Simulation summary

ordered Sn0.5Ge0.5O2 (space group I-4m2), +2.4% strain along [001], no Poisson relaxation by r2SCAN meta-GGA (remark: without LO-TO splitting) → highest-frequency Γ mode without LO–TO splitting 801 cm-1
bismuth nickelate (space group R3c), (0001) in-plane biaxial strain of -0.5% by GGA-PBEsol → cell length a 5.398 angstrom, c lattice constant 13.14 angstrom, density 9.487 g cm⁻³, ⟨d_NN⟩ 2.014 angstrom, shortest bond length from Bi to its first coordination sphere 2.360 angstrom, longest Bi bond length in the first coordination shell 2.393 angstrom
Cu2CdSiSe4 (space group I-4) by PET-MAD-S 1.6 (machine-learned potential) → C44 32.13 GPa
CaGa2P2 (space group P6_3/mmc), at a pressure of 1 GPa by GGA-PBE (remark: without LO-TO splitting) → highest-frequency Γ mode without LO–TO splitting 320 cm-1
CoCd5O6 (space group P3m1) by CHGNet 0.3.0 (machine-learned potential) → incompressibility 90 GPa
Hf2ZrNbO8 (space group P-4m2) by GGA-PBEsol (remark: doubtful) → near-Fermi-level density of states (DOS, window half-width ≈ 0.4 eV) 0.259 states/eV per atom
Pb2CdSn3Te6 (space group P4/mmm) by GGA-PBE (remark: without LO-TO splitting) → highest-frequency Γ mode without LO–TO splitting 121 cm-1
Pd6Ge2Si (space group P-6) by PET-OMat-S (machine-learned potential) → incompressibility 145 GPa
TiSiO4 (space group Cmmm) by DFT-LDA → calculated minimum direct band gap 1.061 eV
TiH (space group P42/mmc), at 10 GPa by DFT-LDA → volume per atom 8.9 Å³ per atom
KBaF3 (space group Pm-3m) by AM05 → volume per atom 20.4 Å³ per atom
NaAuBr2 (space group R-3m) by PET-OMat-S (machine-learned potential) → heat of formation -0.75 eV atom⁻¹